Computed values

r2SCAN+rVV10 run on Sr4LaSe5 [I4/mmm] finished: absorption of a small sphere in water (400 to 700 nm) = 2.0 μm²/μm³, absorption of a small sphere in water (700 to 1350 nm) = 9.9 μm²/μm³
r2SCAN+U shifted to the HSE06 gap run on RbCeMgBr₆ [No. 163] finished: refractive index at 589 nm (across c) = 1.64, refractive index at 589 nm (along c) = 1.62
r2SCAN+rVV10 run on AgInGeSe₄ [No. 82] finished: field gradient Vzz (Ag) = 1.18 ×10²¹ V/m², field gradient's asymmetry (Ag) = 0.00, field gradient Vzz (In) = -0.97 ×10²¹ V/m², field gradient's asymmetry (In) = 0.00, quadrupole coupling size (In) = 18.2 MHz, highest NQR line (In) = 3.03 MHz
r2SCAN run on BaZrWO₆ [No. 163] finished: bulk over shear modulus = 2.53, longitudinal sound speed = 4.87 km/s, transverse sound speed = 2.48 km/s, mean sound speed = 2.78 km/s, Debye temperature = 329 K, minimum lattice thermal conductivity = 0.86 W/(m K)